Simulation summary

Calculations on triclinic Pb₂Zn₂SbPAs₂ in P1 with PET-OMAD-S (machine-learned potential) (remark: without LO-TO splitting) yield a highest Γ-point phonon frequency of 321 cm⁻¹. With PET-OMat-S (machine-learned potential), we obtain for In$_2$WO$_6$ in C2/m (remark: without LO-TO splitting) a highest Γ-point phonon frequency of 895 cm⁻¹. Calculations on RuFeP$_4$ in P2/m with PBEsol (remark: without LO-TO splitting) yield a highest Γ-point phonon frequency of 501 cm⁻¹. Calculations on lithium orthoantimonate in P-43n with MACE-MPA-0 (machine-learned potential) (remark: without LO-TO splitting) yield a highest Γ-point phonon frequency of 743 cm⁻¹. With PBEsol, we obtain for Al$_3$P$_2$As in P3m1 (under 4 GPa) (remark: without LO-TO splitting) a highest Γ-point phonon frequency of 457 cm⁻¹. Calculations on Ti$_5$Pt in C2/m with PBEsol (remark: without LO-TO splitting) yield a highest Γ-point phonon frequency of 286 cm⁻¹. With HSE06, we obtain for W3Ru2Ni in P4/mmm (remark: without LO-TO splitting) a highest Γ-point phonon frequency of 219 cm⁻¹. Calculations on Cd3Hg2Se3TeS in Cm with PET-OMat-S (machine-learned potential) (remark: without LO-TO splitting) yield a highest Γ-point phonon frequency of 247 cm⁻¹.